Calculated properties

Formula  Case  Functional  Remark  Result
bixbyite In₂O₃  migration of the Ni interstitial, path: the lowest for long-range travel, charge +2  HSE  the supercell may bias an open shell's anisotropy; a loosely converged saddle; not checked against measurements  slope of the migration barrier with tensile biaxial strain in the (001) plane (minimum over orientations) -125 meV/%; slope of the migration barrier with tensile biaxial strain in the (001) plane (maximum over orientations) -26 meV/%; slope of the migration barrier with tensile strain under uniaxial stress along [110] (minimum over orientations) -78 meV/%; slope of the migration barrier with tensile strain under uniaxial stress along [110] (maximum over orientations) 42 meV/%
sinoite (N₂OSi₂)  migration of the Ag interstitial, path: the lowest for long-range travel along one line, charge 0  GGA-PBEsol  the supercell may bias an open shell's anisotropy; not checked against measurements  slope of the migration barrier with tensile biaxial strain in the (001) plane -54 meV/%; slope of the migration barrier with tensile strain under uniaxial stress along [100] -6 meV/%